Computed values

scalar-relativistic ωB97M-V run on pair of neutral O and Cs atoms in vacuum, pair energy minus the sum of the isolated-atom energies, lowest state found (remark: not checked against measurements) finished: interaction energy (0.2 Å apart) = 7990.5 eV, interaction energy (0.25 Å apart) = 4922.5 eV, interaction energy (0.3 Å apart) = 3253.2 eV, interaction energy (0.35 Å apart) = 2269.2 eV, interaction energy (0.4 Å apart) = 1627.9 eV, interaction energy (0.45 Å apart) = 1181.3 eV
LC-ωPBE-D3(BJ)/SMD//B3LYP-D4 run on aqueous-phase silicon–oxygen bond scission by OH⁻ in silicon oxynitride modeled as the Si(NH2)(OH)2-OSiH3 cluster, microsolvated by 3 extra waters, 1 mol/L etchant, associative route (remark: this method missed its lab check) finished: Gibbs energy of the reactant complex relative to the separated reactants (25 °C) = 1.1 kJ/mol, Gibbs energy of the first transition state relative to the separated reactants (Si-O forms and H transfer, 25 °C) = 44.5 kJ/mol, Gibbs energy of the intermediate relative to the separated reactants (adduct, 25 °C) = 14.8 kJ/mol, Gibbs energy of the second transition state relative to the separated reactants (Si-O breaks, 25 °C) = 30.1 kJ/mol, Gibbs energy of the product complex relative to the separated reactants (25 °C) = -5.5 kJ/mol
HSE06 ΔSCF on r2SCAN geometries run on diamond cubic silicon, complex of C in an interstitial position and H in an interstitial position, charge -1, atom: C with 1 H at 1.10 Å and 3 Si at 1.88 to 1.89 Å, part of the defect (remark: such values missed their lab check; one k-point can split like atoms by about 0.3 eV) finished: core-level C 1s binding-energy shift (relative to C on Si's site at charge 0) = -1.58 eV
PBE0-D3(BJ)//ωB97X-D3(BJ) run on gas-phase dissociative ionization e⁻ + AlCl(NMe3) → Al(NMe3) + Cl⁺ + 2 e⁻ (remark: not checked against measurements) finished: thermochemical threshold energy at 0 K = 18.02 eV
PBEsol run on Ti-substituted wurtzite Zn0.67Mg0.33O (cation-site fraction 2.08%) with compensating cation vacancies (cation-site fraction 2.08%), no applied stress, one quasirandom Zn30Mg16TiO48 supercell, lowest-energy route found for polarity inversion of 48 f.u., path unconstrained (remark: not checked against measurements) finished: switching barrier = 34.5 meV per formula unit
r2SCAN run on interstitial O at the (103)[010] symmetric tilt grain boundary in C11b MoSi2, most stable site, one solute atom per 0.99 nm² finished: shortest O-Si distance from the solute = 1.67 Å, shortest O-Mo distance from the solute = 2.06 Å, Bader charge of the O solute = -1.75 e, Voronoi volume of the O solute = 9.2 Å³
r2SCAN+rVV10 run on polar orthorhombic (Pca21) ZrO2 with Ti on 25% of the cation sites, stress-free, one SQS (Zr24Ti8O64), homogeneous switching, polar layers become spacers and spacers become polar (remark: not checked against measurements) finished: switching barrier = 15.6 meV per formula unit, energy of the reversed state relative to the start, with the dopants left in place = -17.5 meV per formula unit, spontaneous polarization (half the charge switched along c) = 36.1 μC/cm²
r2SCAN+rVV10 run on amorphous SiCN:H with a hydrogen content of 21 at.% (simulation cell Si46N32C26H28), reaction Si-N + H2O → Si-OH + H-N of one molecule with one Si-N bond, in the pristine host without the molecule, for one 1.79 Å bond chosen as representative, with 4 N around the target Si and 3 Si around the leaving N, at 115° and 124° to the bond (remark: the glass is a bond-switching model) finished: Bader charge of the attacked Si = 3.02 e, Bader charge of the leaving N = -2.30 e
r2SCAN+rVV10 run on isolated slab of 8 cation layers cleaved from bulk α-Al2O3 (corundum, R-3c) along the (01-12) plane, top and bottom surfaces each with 1 additional O bonded as peroxide per 24 Å² in-plane cell, indices in the 4.8 × 4.8 × 13.0 Å basis (remark: not checked against measurements; the k-mesh can miss a band edge) finished: electron affinity (from the bulk band edge, mean of both faces) = 1.57 eV
transition-state theory on rev-vdW-DF2//r2SCAN+rVV10 run on hydroxylated monoclinic ZrO2(-111), with 4.5 bridging OH per nm², HfCl4 adsorbed on a full inhibitor layer of aniline (bound by aniline + OH* → C6H6N* + H2O; 2.3 per nm²), 1.33 nm² cell, gas at 10 Pa (remark: not checked against measurements; with estimated vibrations) finished: log10 of the equilibrium fractional coverage by the intact molecule, ignoring reactions (250 °C) = -2.4
r2SCAN+rVV10 run on one cesium atom on a suspended hexagonal BN single layer containing a double vacancy (remark: not checked against measurements) finished: barrier to pass through the sheet from where it lands = 5.67 eV
HISS run on interstitial H in amorphous In-Zn oxide (In:Zn = 1:5), mean over sites (remark: a learned potential made the glass; not checked against measurements; some of its traps are shallow in r2SCAN, and may ionise in a larger cell) finished: energy as a hydroxyl beside two trapped electrons less that as a hydride (charge -1) = 0.00 eV
RPBE//rev-vdW-DF2 run on reaction AlH2(N(CH3)2)* → AlH(N(CH3)2)* + H* on Al-terminated θ-CuAl2(001) (remark: this method puts whole depositions too far uphill) finished: reaction energy (each species adsorbed separately) = 0.16 eV
ωB97M(2)//PBE0-D3(BJ) run on gas-phase reaction S(NMe2)2 → S(NMe2) + NMe2 (remark: not checked against measurements) finished: bond dissociation enthalpy at 298 K = 212.0 kJ/mol
r2SCAN run on hexagonal Lu5 Pb3 (#193), structure optimized with r2SCAN finished: product ρλ of resistivity and mean free path (constant mean free path, along a) = 50.4 ×10⁻¹⁶ Ω m², product ρλ of resistivity and mean free path (constant mean free path, along c) = 30.8 ×10⁻¹⁶ Ω m², product ρλ of resistivity and mean free path (constant mean free path, from the conductivity's mean over directions) = 41.5 ×10⁻¹⁶ Ω m²
HSE06 run on zinc-blende CdS (F-43m), interstitial C (remark: a lower state may be missing; a charge may not be stable; this method missed its lab check) finished: highest stable charge = 4 e
TASK run on SiO2 on Si0.5Ge0.5(001) pseudomorphic to Si, Si dangling bond (backed by two Si and one Ge, a centre of the Pb family) near the interface, in the Si0.5Ge0.5, 0.9 Å away from interface 1 (remark: one site in one model; the same calculation in HSE06 failed its lab check on Si and SiC) finished: transition level above valence band of Si0.5Ge0.5 (0/-1) = 0.09 eV
r2SCAN+rVV10 with HSE06 band edges run on 2H-tungsten disulfide (#194), F in an interstitial position (remark: a lower state may be missing) finished: highest stable charge = 0.00 e, lowest stable charge = -1 e
ωB97M(2)//PBE0-D3(BJ) run on gas-phase reaction BiH2(hmds) → BiH + SiMe3(NHSiMe3), hmds: bis(trimethylsilyl)amido (remark: not checked against measurements; the products need a change of spin) finished: activation enthalpy at 298 K (one step) = 139.2 kJ/mol
r2SCAN with HSE06 band edges + a polaron self-interaction correction run on cubic yttrium oxide (#206), Cl in an interstitial position (remark: a lower state may be missing; the guest may have taken a host atom's site; a charge may not be stable) finished: zero phonon line (electron capture at charge 0) = 3.97 eV, relaxation energy (electron capture at charge 0) = 1.43 eV, mean phonon energy (electron capture at charge 0) = 62 meV, lower bound on the Huang Rhys factor (electron capture at charge 0) = 23.3, classical barrier to nonradiative capture (electron capture at charge 0) = 1.12 eV, emission width at 300 K (electron capture at charge 0) = 0.77 eV
HSE06 run on wz-Al0.75Sc0.25N containing compensating V_cation (2.08% of cation sites) and V_N (2.08% of N sites), fully relaxed, single Al35Sc12N47 SQS (remark: this method missed its lab check) finished: calculated band gap (counting any defect levels) = 2.40 eV
HSE06 run on baddeleyite-type hafnium oxide, complex of Mg incorporated on the Hf sublattice and N incorporated on the O sublattice, energetically preferred configuration in each charge state (remark: the supercell may bias an open shell's anisotropy; its two charges lie on unlike sites or axes; not checked against measurements) finished: transition level above the valence band top at a hydrostatic volume change of -1.5% (+1/0) = 2.208 eV, transition level above the valence band top at a hydrostatic volume change of +1.5% (+1/0) = 2.293 eV, transition level above the valence band top at +2% biaxial strain in the (001) plane (+1/0) = 2.494 eV, transition level above the valence band top at -1% strain under uniaxial stress along [100] (+1/0) = 2.201 eV, transition level above the valence band top at +1% strain under uniaxial stress along [100] (+1/0) = 2.285 eV
r2SCAN run on tetragonal (P42/nmc) Hf0.5Zr0.5O2 with Lu on 12.5% of the cation sites and Nb on 12.5% of the cation sites, stress-free, one quasi-random Hf12Zr12Lu4Nb4O64 cell (remark: not checked against measurements) finished: shortest edge of the pseudocubic cell = 5.091 Å, middle edge of the pseudocubic cell = 5.104 Å, longest edge of the pseudocubic cell = 5.207 Å
ωB97X-D3(BJ) run on gaseous Zr(NCO)4, name: tetrakis(isocyanato)zirconium finished: Zr-N distance (center to ligand) = 2.025 Å, smallest N-Zr-N angle = 109 degrees, largest N-Zr-N angle = 110 degrees